First-principles data

r²SCAN+rVV10 predicts that Sr₂BiAlTe₅ [Cmc2₁, no. 36] has a calculated least direct gap with spin-orbit coupling of 1.17 eV.
DFT (r2SCAN) predicts that BaLaNi₂Ge₄ [Amm2, no. 38] has a quadrupole coupling size (La) of 16.3 MHz and a highest NQR line (La) of 3.35 MHz.
DFT (r2SCAN) gives Fe₆Ge₅ [C2/m, no. 12] a log moment slope with log volume of 1.10 and a hydrostatic bulk modulus of 128 GPa.
DFT (r2SCAN) predicts that C18H14N4OS [P21] has a r2SCAN gap without the coupling of 2.65 eV.
DFT (r2SCAN) predicts that Y₃Fe₇Co₂ [R3̄m, no. 166] has a states at the Fermi level per eV per atom of its element (Y 4d) of 0.38, a states at the Fermi level per eV per atom of its element (Fe 3d) of 0.49 and a states at the Fermi level per eV per atom of its element (Co 3d) of 0.34.
r²SCAN+rVV10 predicts that SrEu₂I₆ [P3̄1m, no. 162] has an electron effective mass of 0.64 electron masses.
r²SCAN+U shifted to the HSE06 gap predicts that NaCoRhF6 [P312] has an onset of direct absorption at 1 per μm of 4.36 eV, a calculated onset above band gap of 0.18 eV, an onset of direct absorption at 10 per μm of 5.88 eV, a direct absorption at 589 nm of 0.00 per μm and an efficiency of an ideal solar cell 0.5 μm thick by direct absorption of 0.0 %.
DFT (r2SCAN) gives Mo₄GaGeC₂ [P6̄m2, no. 187] a mean Bader basin volume (Mo) of 13.5 Å³, a mean Bader basin volume (Ga) of 16.8 Å³, a mean Bader basin volume (Ge) of 17.0 Å³ and a mean Bader basin volume (C) of 9.3 Å³.